Calculated properties

## Al₅Cu₄Ru (Cm, No. 8), neutral Cu antisite on the Al site (Cu_Al) (next to 3 Al, 7 Cu and 1 Ru), 30-atom host supercell, chemical potentials taken from the elemental phases
PBEsol results
defect formation energy: 1.07 eV

## C₂HfIn₂V₃ (P3m1, No. 156)
optB88-vdW results
D(E) averaged from about 0.4 eV below to about 0.4 eV above E_F: 0.666 states/eV per atom

## CN₄Ta₅ (P6̄m2, No. 187), neutral C vacancy defect (Vac_C), 40-atom supercell
TPSS results
D(E) averaged from about 0.4 eV below to about 0.4 eV above E_F: 0.249 states/eV per atom

## γ-O₂Te, P incorporated on the O sublattice (P_O) (next to 1 Te), x_P = 12.5%
WC results
total magnetization of the cell: 1 μ_B
maximum spin magnetic moment on a single atom: 0.304 μ_B

## L21 AlNi₂V, (110) surface, film 10.1 angstroms in thickness
LDA results
vacuum work function: 4.77 eV

## Mo₂PtTi (P4₂/mmc, No. 131), neutral Ti vacancy defect (Vac_Ti), 32-atom host supercell, chemical potentials taken from the elemental phases
HSE06 results
remark: doubtful: it includes the strain energy of another functional's geometry
defect formation energy: 2.48 eV

## STe₅Zr₂ (Pm, No. 6)
rev-vdW-DF2 results
volume per atom: 28.1 Å³ per atom

## GaInLa₃ (Fmmm, No. 69)
HSE06 results
remark: doubtful: it includes the strain energy of another functional's geometry
ΔH_f: -0.55 eV atom⁻¹

## La2AgCu (Pmc21), (110) surface, 11.0 Å film
BEEF-vdW results
D(E) averaged from about 0.2 eV below to about 0.2 eV above E_F: 1.170 states/eV per atom

## Co₂NiSi₅Ta, thin (112̄0)-oriented layer, ~8 Å thick, indexed on the ordered crystal's axes, outermost Co replaced by Ir
PBEsol results
calculated band-gap energy: 0.00 eV

## Ni₂Pd₂Zn₃ (R3̄m, No. 166), (100) surface, film 10.0 angstroms in thickness
r2SCAN results
vacuum work function: 4.38 eV

## Al₄CuIr₂ (R3̄m, No. 166), neutral Al vacancy defect (Vac_Al) (10-fold site), 49-atom host supercell, chemical potentials taken from the elemental phases
PET-OMat-S (machine-learned potential) results
defect formation energy: 1.98 eV

## Ca₄MgSr, thin (110)-oriented layer, thickness ≈ 8 Å, indices referred to the ordered cell
HSE06 results
calculated band-gap energy: 0.00 eV

## AsBr₂SbSr₄ (P2₁/m, No. 11)
PBEsol results
volume per atom: 33.9 Å³ per atom

## CsUAuSe3 (Cmcm)
HISS results
net spin moment: 0.33 μ_B/atom

## Al₂Ni (I4/mmm, No. 139), Si incorporated on the Al sublattice (Si_Al) (10-fold site), substituted fraction x = 1/20
PBEsol results
D(E) averaged from about 0.4 eV below to about 0.4 eV above E_F: 0.379 states/eV per atom

## CdO₅Zn₄ (I4̄, No. 82)
PBEsol results
volume per atom: 12.6 Å³ per atom

## Ti3Ir (Fm-3m), (110) surface, 6.6 Å film
r2SCAN results
vacuum work function: 4.24 eV

## RbSTl (C2/m, No. 12)
HSE06 results
calculated band-gap energy: 2.07 eV

## Li2PbGeSe4 (I-42m)
PBEsol results
elastic constant C13: 29.47 GPa
elastic constant C33: 47.78 GPa
elastic constant C44: 17.43 GPa
Poisson's ratio (Voigt–Reuss–Hill average): 0.310
longitudinal wave speed c_L in a polycrystal: 3.368 km s⁻¹
shear sound speed (polycrystalline): 1.768 km s⁻¹

## NaMnCl3 (R-3), (10-11) surface, 16.2 Å film
HSE12s results
electron affinity χ: 2.13 eV

## LiNbO3-type ZnSnO3 (R3c), Ru substituting for Sn, 1 in 8
HSE06 results
remark: doubtful
calculated largest energy gap near the Fermi level: 2.113 eV
experiment: undoped ZnSnO3 (R3c): band gap = 3.4 eV

## AgLaNiSi₂ (P4/nmm, No. 129), neutral La vacancy defect (Vac_La), 30-atom host supercell, chemical potentials taken from the elemental phases
r²SCAN+rVV10 results
defect formation energy: 5.31 eV

## InScSe₂ (R3̄m, No. 166), (112̄0) surface, film 3.9 angstroms in thickness
PBEsol results
calculated band-gap energy: 1.62 eV

## K₃NiO₂ (P4₂/mnm, No. 136), (100) surface, film 12.0 angstroms in thickness
rev-vdW-DF2+U results
net spin moment: 0.17 μ_B/atom

## Ti5TaRu6 (Immm), neutral Ru-on-Ti antisite (site 1 of 3), 24-atom cell, from the pure elements
HSE06 results
remark: doubtful: it includes the strain energy of another functional's geometry
defect formation energy: 3.04 eV

## AlGa₂P₂Sb (Cm, No. 8), (010) surface, film 8.0 angstroms in thickness
r2SCAN results
ionization energy: 5.40 eV

## NbTa₄Te₄ (I4/m, No. 87)
HSE06 results
volume per atom: 21.3 Å³ per atom

## HfZrAsP (P-6m2), Se substituting for P, 1 in 8
SG4 results
remark: doubtful: it includes the strain energy of another functional's geometry
energy of substitution: 0.78 eV

## FeCoSi (Pnma), (010) surface, 5.6 Å film
vdW-DF2 results
vacuum work function: 5.09 eV

## AlNiP (F4̄3m, No. 216), (110) surface, film 11.5 angstroms in thickness
r2SCAN results
surface energy per unit area: 1.16 J m⁻²

## Y5GaAl4 (P4/mmm), (110) surface, 10.1 Å film
HISS results
remark: doubtful: it includes the strain energy of another functional's geometry
surface energy per unit area: 1.15 J m⁻²